Simulation summary

compound  symmetry  theory  remark  result
Fe$_2$OBr$_4$  C2/m  r²SCAN+U+rVV10  -  maximum magnetic moment on an individual atom 3.49 μB; net magnetization 0.00 T; energy by which FM order is favored over the best competing order -210 meV per magnetic atom
3R-silver chromite  -  r²SCAN+U  -  maximum magnetic moment on an individual atom 2.44 μB; energy by which FM order is favored over the best competing order -3 meV per magnetic atom
Ba$_2$AlUO$_6$  Fm-3m  r²SCAN+U  -  maximum magnetic moment on an individual atom 0.89 μB; net magnetization 0.00 T; energy by which FM order is favored over the best competing order -1 meV per magnetic atom
Mn2FeRhPt2  P4/nmm  r2SCAN  the magnetic order is undecided  maximum magnetic moment on an individual atom 4.00 μB; net magnetization 0.00 T; absolute value of the spin polarization at E$_F$ 0.0 %; energy by which FM order is favored over the best competing order -93 meV per magnetic atom
Tm$_5$NiAl$_2$  I4/mcm  r2SCAN  4f moments left out; the magnetic order is undecided  maximum magnetic moment on an individual atom 0.08 μB; net magnetization 0.06 T; absolute value of the spin polarization at E$_F$ 14 %; energy by which FM order is favored over the best competing order 2 meV per magnetic atom
CoTiCl$_5$  C2/m  r²SCAN+U+rVV10  -  maximum magnetic moment on an individual atom 2.66 μB; net magnetization 0.00 T; energy by which FM order is favored over the best competing order -6 meV per magnetic atom
TaSeS  R3m  r²SCAN+rVV10  -  maximum magnetic moment on an individual atom 0.32 μB; net magnetization 0.13 T; absolute value of the spin polarization at E$_F$ 48 %; energy by which FM order is favored over the best competing order 1 meV per magnetic atom
Y6FeBi2  P-62m  r²SCAN+rVV10  -  maximum magnetic moment on an individual atom 2.76 μB; net magnetization 0.01 T; absolute value of the spin polarization at E$_F$ 32 %; energy by which FM order is favored over the best competing order 7 meV per magnetic atom